Computed values

intermetallic MgHfIr2 in Fm-3m, No. 225, (1 1 0) surface, 4.5 Å film / r2SCAN meta-GGA / mean NN distance: 2.633 Å / geometric slab thickness excluding atomic radii: 2.667 Å / separation of the closest pair of atoms: 2.589 Å
BSe in R-3m, sheet, 1 layer / HSE06+D3(BJ) / computed band gap: 3.89 eV
fcc rhodium metal, (0 0 1) surface, 17.0 Å film / r2SCAN meta-GGA / workfunction: 5.11 eV [experiment: Rh (Fm-3m): work function = 4.58 eV (effective work function)]
Rb2RuCl5Br in I4mm, No. 107, (1 0 0) surface, 3.5 Å film / HSEsol / IP: 6.95 eV
Mg2ZnS2Se in Cmc21, No. 36 / r2SCAN meta-GGA / computed band gap: 3.39 eV
BaHf3N4 (barium hafnium nitride) in P63/mmc, No. 194, Zr-on-Hf substitution (Zr_Hf) (site 2 of 2), 1 in 18 / r2SCAN meta-GGA / energy of substitution: 0.01 eV
FrKCl2 (francium potassium chloride) in R-3m, No. 166, (11-20) surface, 4.7 Å film / DFT (PBEsol) / surface energy: 0.17 J/m^2
intermetallic AgAu5Cu in Imm2, No. 44 / HSE06 hybrid DFT / computed band gap: 0.00 eV